Calculated properties

compound  space group  case  theory  remark  result
amorphous ternary oxide containing indium and zinc in a mole ratio of 5 to 1  -  O atom (neighbours In at 2.17 Å (which has 6 O), In at 2.19 Å (5 O), In at 2.25 Å (5 O), In at 2.41 Å (6 O); 1.79 Å from the defect) at an O vacancy (charge +2; the missing O was bonded to 4 In; nearest metals In at 2.1 Å, In at 2.2 Å, In at 2.3 Å, In at 2.3 Å and In at 3.4 Å)  DFT-r2SCAN  such values missed their lab check; a learned potential made the glass; includes a lasting rearrangement of the glass  ¹⁷O quadrupolar coupling constant C_Q -3.30 MHz; EFG tensor asymmetry 0.67
Sr in place of Hf paired with a vacancy of O at the 180° domain wall on (010) in polar orthorhombic (Pca21) Hf0.5Zr0.5O2  -  with the tetragonal pattern kept and the polar layers in register, cations ordered in planes that alternate along c, charge 0, defect at (0, 0, 0) and (0.25, -0.25, 0.25) of the non-polar parent's cell, 3-fold O site, one defect per 53 Å² of wall, wall moving with oxygen staying in its cation tetrahedron  r²SCAN+rVV10  not checked against measurements  domain-wall motion barrier without the defect, for the same wall area 0.141 eV
SiGe (F-43m) with a substitutional aluminum concentration of 1.5×10²¹ cm⁻³ (6.25% of the germanium sublattice)  -  ordered alloy, periodic array of neutral dopants, at the undoped r2SCAN lattice, no spin-orbit coupling  TASK on r²SCAN geometries  not checked against measurements  distance of EF below the VB edge (undoped host, equal number of holes, jellium countercharge) 0.499 eV
amorphous multicomponent oxide with In, Ga and Zn cations in a mole ratio of 3:1:2  -  O atom (bonded to 1 In and 3 Zn; 3.78 Å from the defect) at interstitial H (charge -1; as H on metal; nearest metals Ga at 1.6 Å, In at 2.2 Å, Zn at 3.2 Å, Zn at 3.3 Å and Zn at 3.3 Å)  DFT-r2SCAN  not checked against measurements; a learned potential made the glass; usually not the lowest form at this charge; without the cell's charged background, about 0.2 eV higher per unit of positive charge; with the core hole its sign may differ  initial-state O 1s core-level shift (CLS) from the mean O binding energy in the defect-free film -0.18 eV; O 1s binding energy shift without final-state effects, relative to the same atom in the absence of the defect -0.05 eV
Cu65P35 in the amorphous state  -  melt-quenched, atoms at rest  LDA + Kubo-Greenwood on PBEsol geometries  the same calculation in r2SCAN missed its lab check on glasses; a learned potential made the glass  zero-temperature resistivity 217 uOhm cm
system of one N atom and an unsupported graphene layer with one vacant C site  -  -  r²SCAN+rVV10  r2SCAN+rVV10 missed the one such barrier measured; the atom falls into the opening, which then holds it; a hop in from further out wasn't calculated; leaving the opening costs more  activation energy for crossing the sheet from the site where it lands 0.00 eV
amorphous Si3N4 with 4.3 NH2 and 4.3 NH per nm²  -  reaction [C6H5S]* + MoO2Cl2 → Cl* + [C6H5S]MoO2Cl at a full inhibitor layer of benzenethiol (bound by PhSH + NH2* → C6H5S* + NH3; 3.4 per nm²), less one molecule per cell,, 1.16 nm² cell, gas at 10 Pa  transition-state theory on rev-vdW-DF2//r²SCAN+rVV10  not checked against measurements; its edge-sharing tetrahedra may be unusually reactive; one patch of a glass that a learned potential made; the slab has a lower form; with estimated vibrations  log10[k(400 °C)/s⁻¹] for the adsorbed precursor state reacting -2.1
gas-phase ligand-exchange reaction SiHCl3 + AlH3 → SiH2Cl2 + AlH2Cl  -  -  PBE0-D3(BJ)//ωB97X-D3(BJ)  not checked against measurements  enthalpy of reaction at 298 K -68.7 kJ/mol
amorphous SiO2 with 4.1 OH per nm²  -  reaction [C2H3O2]* + Ru(cymene)(chd) → [C2H3O2]Ru(cymene)* + chd (Ru(cymene)(chd) = (1,3-cyclohexadiene)(p-cymene)ruthenium) at a full inhibitor layer of acetic acid (bound by AcOH + OH* → C2H3O2* + H2O; 3.4 per nm²), 1.45 nm² cell  HSE06-D3(BJ)//r²SCAN+rVV10  not checked against measurements; one patch of a glass that a learned potential made; the slab has a lower form  energy of the separated products relative to the separated reactants 2.97 eV
first transition state in the aqueous cleavage of the Si-O bond of Si(OH)3-OB(OH)3⁻ (a cluster model of borosilicate glass) by OH⁻  -  3 further explicit waters, etchant at 1 mol/L, associative path; at this point: Si-O forms  ωB97M-V/SMD//B3LYP-D4  continuum solvation is poor at so high a charge  Wiberg bond index (WBI) for the Si-O bond to the departing group 0.74; q_IAO(central Si) 1.88 e; IAO atomic charge on the departing O atom -0.93 e; Wiberg bond index of the forming Si–O bond 0.24
gas-phase dissociative ionization e⁻ + 2-C5F8 → CF3CFCCCF3 + F⁺ + 2 e⁻  -  parent molecule: octafluoro-2-pentyne  B2GP-PLYP-D3(BJ)//ωB97X-D3(BJ)  this method's mean absolute error is over its lab check's limit  thermochemical onset at 0 K 21.75 eV
gas-phase reaction Li(OH) → Li + OH  -  -  PBE0-D3(BJ)  -  reactant Li-O distance to the leaving group 1.579 Å; cumulative Wiberg-Mayer bond order of the leaving ligand to the remaining fragment 0.28; reciprocal of the compliance constant of the bond that breaks 267 N/m; sum of Bader atomic charges over the leaving ligand in the reactant -0.91 e; electronic dissociation energy to frozen fragments 411 kJ/mol
bare Mo(110) surface  -  reaction [C2H5O]* + Hf(NMe2)4 → NMe2* + [C2H5O]Hf(NMe2)3 (Hf(NMe2)4 = tetrakis(dimethylamido)hafnium) at a full inhibitor layer of ethanol (bound by EtOH → C2H5O* + ½ H2; 5.9 per nm²), less one molecule per cell,, 1.54 nm² cell  optB88-vdW//r²SCAN+rVV10  not checked against measurements; the reference layer relaxed to a lower form  E(adsorbed products) − E(separated reactants) -0.59 eV
free-standing (001) slab of polar orthorhombic (Pca21) Hf0.5Zr0.5O2 with 6 cation layers  -  polar axis c, Hf and Zr in alternate planes, with 1 H2O taken up on each face and 1 × (H⁺ taken off on the positive face and H⁺ added on the negative face) per 26 Å² cell  LDA on r²SCAN+rVV10 geometries  not checked against measurements; rough, as the bare film leaves this phase  change in total energy per cell when the adsorbate-free film takes up H2O (negative if stabilizing) -4.190 eV
Er-doped, O-deficient tetragonal HfO2 (P42/nmc) with Er on 6.25% of cation sites and compensating vacancies on 1.56% of O sites  -  clamped to the polar phase's (001) plane at -2% biaxial strain, in its own lowest orientation, one quasi-random Hf30Er2O63 cell  r²SCAN+rVV10  -  average AIM (Bader) charge of Er 2.23 e; average AIM (Bader) charge of Hf 2.73 e; average AIM (Bader) charge of O -1.37 e
amorphous HfO2 with 6.7 OH per nm²  -  reaction Ru(tmm)(CO)3 → Ru(tmm)(CO)2* + CO (Ru(tmm)(CO)3 = tricarbonyl(trimethylenemethane)ruthenium) at a full inhibitor layer of (dimethylamino)trimethylsilane (bound by SiMe3(NMe2) + H* → SiC3H9* + C2H7N; 2.5 per nm²), 1.19 nm² cell  r²SCAN+rVV10  an unconfirmed saddle; one patch of a glass that a learned potential made  reacting Ru-O distance at the transition state 2.79 Å; reacting Ru-C distance at the transition state 2.38 Å
multilayer MoSe2 with 4 layers in AbA–BcB–CbC–BcB registry  -  sites lettered from the bottom, anions in capitals  HSE06-D3(BJ) on r²SCAN+rVV10 geometries  not checked against measurements  electrostatic potential of the top vacuum region relative to the bottom one -47.3 mV; OOP 2D polarization (positive when pointing up) -0.419 pC/m
amorphous multicomponent oxide with In, Ga and Zn cations in a mole ratio of 10:1:1  -  O atom (bonded to 3 In; 3.44 Å from the defect) at interstitial H (charge +1; as a hydroxyl; nearest metals Ga at 2.4 Å, In at 2.6 Å, In at 2.9 Å, In at 3.1 Å and In at 3.3 Å)  DFT-r2SCAN  not checked against measurements; a learned potential made the glass; includes a lasting rearrangement of the glass; without the cell's charged background, about 0.2 eV higher per unit of positive charge; with the core hole its sign may differ  initial-state O 1s core-level shift (CLS) from the mean O binding energy in the defect-free film -0.10 eV; O 1s binding energy shift without final-state effects, relative to the same atom in the absence of the defect -0.02 eV
polar orthorhombic ZrO2 (space group 29) with cation-site Ca at 3.12% and compensating O vacancies on 1.56% of the O sublattice  -  (001) film at 0% biaxial strain, one quasi-random Zr31CaO63 cell  DFT-PBEsol  not checked against measurements  mean static k value at fixed strain 26.3; κ along the surface normal of the film (static, fixed strain) 28.4; average high-frequency dielectric constant ε∞ 5.44; εaa(0) at fixed strain, a being the long axis 22.5; low-frequency dielectric constant along [010], clamped cell 28.1; εc at fixed strain (static, polar axis) 28.4
aqueous cleavage of the Si-N bond of Si(NH2)2F-NHSiH3 (a cluster model of silicon nitride) by water (helped by NH4⁺)  -  3 further explicit waters, etchant at 1 mol/L, associative path  ωB97M-V/C-PCM//B3LYP-D4  this method missed its lab check  ΔG(INT3, adduct) vs. separated reactants at 25 °C -18.6 kJ/mol; TS4 Gibbs energy ΔG referenced to the separate reactants at 25 °C (transfer of hydrogen) -5.9 kJ/mol; ΔG(separated reactants → adduct Int4) at 25 °C -15.3 kJ/mol; Gibbs energy of the fifth transition state relative to the separated reactants (Si-O forms and H transfer, 25 °C) 9.2 kJ/mol; Gibbs free energy at 25 °C of adduct intermediate Int5 referenced to the infinitely separated reactants -28.1 kJ/mol; Gibbs energy of the sixth transition state relative to the separated reactants (2 H transfers, 25 °C) -5.4 kJ/mol
4H-silicon carbide  -  interstitial H (H_i), in its lowest form at each charge  DFT-HSE06  not checked against measurements  relaxation volume (charge state -1, electron reservoir at the VBM) 2.6 Å³; relaxation volume in charge state -1 with the Fermi level at the conduction band minimum 2.3 Å³; dΔE_f/dε for (001) in-plane biaxial strain (positive in tension), q = -1, εF = 0 at the VBM -30 meV/%; strain derivative of the defect formation energy under uniaxial tension along [100], charge state -1, Fermi level at the VBM -12 meV/%
the aqueous cleavage of the In-O bond of [In(OH)3-OSi(OH)3]⁻ (a cluster model of a silicate of In) by F⁻  -  3 further explicit waters, etchant at 1 mol/L, a path on which the metal first binds the new group  LC-ωPBE-D3(BJ)/SMD//B3LYP-D4  this method missed its lab check; continuum solvation is poor at so high a charge; includes the metal's uptake of water; the metal may hold too few waters; forms with a further bridge, which can be much lower, were left out  product-complex free energy at 25 °C, referenced to the free reactants 29.9 kJ/mol
the gas-phase ion-pair formation e⁻ + TaHF → TaH⁺ + F⁻ + e⁻  -  -  ωB97M-V//ωB97X-D3(BJ)  not checked against measurements; a ground state's spin is unsure  thermochemical onset at 0 K 10.26 eV
nickel monoaluminide (NiAl)  Pm-3m  V_Al–H complex  DFT-r2SCAN  not checked against measurements; the lone vacancy reconstructs, with one Ni atom moved from its own site to a site of Al  log₁₀ cv for 50% H trapping at 100 °C (cv in vacancies per host atom) -9.6; log₁₀ cv for 50% H trapping at 400 °C (cv in vacancies per host atom) -5.4; log₁₀ cv for 50% H trapping at 800 °C (cv in vacancies per host atom) -3.4